Task: estimate the Boltzmann equation in r²SCAN+U, with Mg's mass set to 300 result for Cu3MgFe2O8 (C2/m) (temperature: 300, grain: 20, mass of: Mg, mass: 300.0).
Answer: mean relative phonon linewidth at room temperature (BTE, r2SCAN+U, one element's mass changed) 1.26 %, κ_C/(κ_P + κ_C) at room temperature (phonon BTE, r2SCAN+U, mass substitution on one element) 2.88 %, proportion of heat-carrying phonon scattering caused by 4-phonon interactions at room temperature (Peierls-Boltzmann equation, r2SCAN with a Hubbard U correction, one element assigned a different mass) 3.4 % and phonon mean free path at 50% cumulative lattice thermal conductivity at room temperature (BTE, r2SCAN+U, one element's mass changed) 97.9 nm

Task: estimate the Boltzmann equation in r²SCAN+U, with Fe's mass set to 24.3 result for Fe2SiO4 (Pnma) (temperature: 300, mass of: Fe, mass: 24.3).
Answer: mean relative phonon linewidth at room temperature (BTE, r2SCAN+U, one element's mass changed) 3.07 %, κ_C/(κ_P + κ_C) at room temperature (phonon BTE, r2SCAN+U, mass substitution on one element) 14.77 %, proportion of heat-carrying phonon scattering caused by 4-phonon interactions at room temperature (Peierls-Boltzmann equation, r2SCAN with a Hubbard U correction, one element assigned a different mass) 9.5 % and phonon mean free path at 50% cumulative lattice thermal conductivity at room temperature (BTE, r2SCAN+U, one element's mass changed) 14.7 nm

Task: estimate the Boltzmann equation in r²SCAN+U, with Ni's mass set to 184 result for Ni2Mn3O8 (C2/m) (temperature: 300, mass of: Ni, mass: 184.0).
Answer: mean relative phonon linewidth at room temperature (BTE, r2SCAN+U, one element's mass changed) 0.82 %, κ_C/(κ_P + κ_C) at room temperature (phonon BTE, r2SCAN+U, mass substitution on one element) 1.27 %, proportion of heat-carrying phonon scattering caused by 4-phonon interactions at room temperature (Peierls-Boltzmann equation, r2SCAN with a Hubbard U correction, one element assigned a different mass) 3.0 % and phonon mean free path at 50% cumulative lattice thermal conductivity at room temperature (BTE, r2SCAN+U, one element's mass changed) 144.8 nm

Task: estimate the Boltzmann equation in r²SCAN+U, with V's mass set to 24.3 result for Mg4VO5 (I4/m) (temperature: 300, mass of: V, mass: 24.3).
Answer: mean relative phonon linewidth at room temperature (BTE, r2SCAN+U, one element's mass changed) 0.60 %, κ_C/(κ_P + κ_C) at room temperature (phonon BTE, r2SCAN+U, mass substitution on one element) 1.97 %, proportion of heat-carrying phonon scattering caused by 4-phonon interactions at room temperature (Peierls-Boltzmann equation, r2SCAN with a Hubbard U correction, one element assigned a different mass) 8.1 % and phonon mean free path at 50% cumulative lattice thermal conductivity at room temperature (BTE, r2SCAN+U, one element's mass changed) 56.9 nm

Task: estimate the Boltzmann equation in r²SCAN+U, with Cd's mass set to 24.3 result for CdNi2O4 (I4_1/amd) (temperature: 300, mass of: Cd, mass: 24.3).
Answer: mean relative phonon linewidth at room temperature (BTE, r2SCAN+U, one element's mass changed) 1.57 %, κ_C/(κ_P + κ_C) at room temperature (phonon BTE, r2SCAN+U, mass substitution on one element) 4.75 %, proportion of heat-carrying phonon scattering caused by 4-phonon interactions at room temperature (Peierls-Boltzmann equation, r2SCAN with a Hubbard U correction, one element assigned a different mass) 3.2 % and phonon mean free path at 50% cumulative lattice thermal conductivity at room temperature (BTE, r2SCAN+U, one element's mass changed) 34.3 nm

Task: estimate the Boltzmann equation in r²SCAN+U, with Pd's mass set to 58.7 result for Pd4Ta2O9 (P-3c1) (temperature: 300, grain: 20, mass of: Pd, mass: 58.7).
Answer: mean relative phonon linewidth at room temperature (BTE, r2SCAN+U, one element's mass changed) 2.37 %, κ_C/(κ_P + κ_C) at room temperature (phonon BTE, r2SCAN+U, mass substitution on one element) 7.20 %, proportion of heat-carrying phonon scattering caused by 4-phonon interactions at room temperature (Peierls-Boltzmann equation, r2SCAN with a Hubbard U correction, one element assigned a different mass) 5.4 % and phonon mean free path at 50% cumulative lattice thermal conductivity at room temperature (BTE, r2SCAN+U, one element's mass changed) 56.5 nm

Q: What does Boltzmann equation in r²SCAN+U, with Te's mass set to 54 give for FeCrTeO6 (P42nm) (temperature: 300, mass of: Te, mass: 54.0)?
A: The mean relative phonon linewidth at room temperature (BTE, r2SCAN+U, one element's mass changed) is 0.81 %, the κ_C/(κ_P + κ_C) at room temperature (phonon BTE, r2SCAN+U, mass substitution on one element) is 1.68 %, the proportion of heat-carrying phonon scattering caused by 4-phonon interactions at room temperature (Peierls-Boltzmann equation, r2SCAN with a Hubbard U correction, one element assigned a different mass) is 3.2 % and the phonon mean free path at 50% cumulative lattice thermal conductivity at room temperature (BTE, r2SCAN+U, one element's mass changed) is 83.2 nm.

Q: What does Boltzmann equation in r²SCAN+U, with Sb's mass set to 209 give for Fe2Al2Sb2O9 (Pbam) (temperature: 300, mass of: Sb, mass: 209.0)?
A: The mean relative phonon linewidth at room temperature (BTE, r2SCAN+U, one element's mass changed) is 1.37 %, the κ_C/(κ_P + κ_C) at room temperature (phonon BTE, r2SCAN+U, mass substitution on one element) is 4.31 %, the proportion of heat-carrying phonon scattering caused by 4-phonon interactions at room temperature (Peierls-Boltzmann equation, r2SCAN with a Hubbard U correction, one element assigned a different mass) is 4.6 % and the phonon mean free path at 50% cumulative lattice thermal conductivity at room temperature (BTE, r2SCAN+U, one element's mass changed) is 142.4 nm.

Q: What does Boltzmann equation in r²SCAN+U, with Te's mass set to 72.6 give for nickel(II) tellurite (NiTeO3) (Pnma) (temperature: 300, grain: 20, mass of: Te, mass: 72.6)?
A: The mean relative phonon linewidth at room temperature (BTE, r2SCAN+U, one element's mass changed) is 2.41 %, the κ_C/(κ_P + κ_C) at room temperature (phonon BTE, r2SCAN+U, mass substitution on one element) is 9.82 %, the proportion of heat-carrying phonon scattering caused by 4-phonon interactions at room temperature (Peierls-Boltzmann equation, r2SCAN with a Hubbard U correction, one element assigned a different mass) is 5.0 % and the phonon mean free path at 50% cumulative lattice thermal conductivity at room temperature (BTE, r2SCAN+U, one element's mass changed) is 21.6 nm.

Q: What does Boltzmann equation in r²SCAN+U, with Ba's mass set to 39.1 give for BaNi2(AsO4)2 (R-3) (temperature: 300, mass of: Ba, mass: 39.1)?
A: The mean relative phonon linewidth at room temperature (BTE, r2SCAN+U, one element's mass changed) is 1.91 %, the κ_C/(κ_P + κ_C) at room temperature (phonon BTE, r2SCAN+U, mass substitution on one element) is 7.11 %, the proportion of heat-carrying phonon scattering caused by 4-phonon interactions at room temperature (Peierls-Boltzmann equation, r2SCAN with a Hubbard U correction, one element assigned a different mass) is 10.5 % and the phonon mean free path at 50% cumulative lattice thermal conductivity at room temperature (BTE, r2SCAN+U, one element's mass changed) is 21.5 nm.

Q: What does Boltzmann equation in r²SCAN+U, with Li's mass set to 63.5 give for LiMnVO4 (Cmcm) (temperature: 300, mass of: Li, mass: 63.5)?
A: The mean relative phonon linewidth at room temperature (BTE, r2SCAN+U, one element's mass changed) is 4.05 %, the κ_C/(κ_P + κ_C) at room temperature (phonon BTE, r2SCAN+U, mass substitution on one element) is 11.59 %, the proportion of heat-carrying phonon scattering caused by 4-phonon interactions at room temperature (Peierls-Boltzmann equation, r2SCAN with a Hubbard U correction, one element assigned a different mass) is 11.5 % and the phonon mean free path at 50% cumulative lattice thermal conductivity at room temperature (BTE, r2SCAN+U, one element's mass changed) is 20.3 nm.

Task: estimate the Boltzmann equation in r²SCAN+U, with Cu's mass set to 200 result for A-site-ordered perovskite SrCu3Sn4O12 (temperature: 300, mass of: Cu, mass: 200.0).
Answer: mean relative phonon linewidth at room temperature (BTE, r2SCAN+U, one element's mass changed) 1.26 % and proportion of heat-carrying phonon scattering caused by 4-phonon interactions at room temperature (Peierls-Boltzmann equation, r2SCAN with a Hubbard U correction, one element assigned a different mass) 4.1 %

Task: estimate the Boltzmann equation in r²SCAN+U, with Mg's mass set to 63.5 result for CuMg2V2O8 (P2_1/c) (temperature: 300, mass of: Mg, mass: 63.5).
Answer: mean relative phonon linewidth at room temperature (BTE, r2SCAN+U, one element's mass changed) 1.91 %, κ_C/(κ_P + κ_C) at room temperature (phonon BTE, r2SCAN+U, mass substitution on one element) 6.92 %, proportion of heat-carrying phonon scattering caused by 4-phonon interactions at room temperature (Peierls-Boltzmann equation, r2SCAN with a Hubbard U correction, one element assigned a different mass) 6.9 % and phonon mean free path at 50% cumulative lattice thermal conductivity at room temperature (BTE, r2SCAN+U, one element's mass changed) 64.9 nm

Q: What does Boltzmann equation in r²SCAN+U, with Sb's mass set to 53 give for MnVSbO6 (Pbcn) (temperature: 300, mass of: Sb, mass: 53.0)?
A: The mean relative phonon linewidth at room temperature (BTE, r2SCAN+U, one element's mass changed) is 1.30 %, the κ_C/(κ_P + κ_C) at room temperature (phonon BTE, r2SCAN+U, mass substitution on one element) is 9.00 %, the proportion of heat-carrying phonon scattering caused by 4-phonon interactions at room temperature (Peierls-Boltzmann equation, r2SCAN with a Hubbard U correction, one element assigned a different mass) is 4.0 % and the phonon mean free path at 50% cumulative lattice thermal conductivity at room temperature (BTE, r2SCAN+U, one element's mass changed) is 31.6 nm.

Task: estimate the Boltzmann equation in r²SCAN+U, with Te's mass set to 184 result for NiTeO4 (P2_1/c) (temperature: 300, mass of: Te, mass: 184.0).
Answer: mean relative phonon linewidth at room temperature (BTE, r2SCAN+U, one element's mass changed) 0.91 %, κ_C/(κ_P + κ_C) at room temperature (phonon BTE, r2SCAN+U, mass substitution on one element) 1.03 %, proportion of heat-carrying phonon scattering caused by 4-phonon interactions at room temperature (Peierls-Boltzmann equation, r2SCAN with a Hubbard U correction, one element assigned a different mass) 3.6 % and phonon mean free path at 50% cumulative lattice thermal conductivity at room temperature (BTE, r2SCAN+U, one element's mass changed) 65.0 nm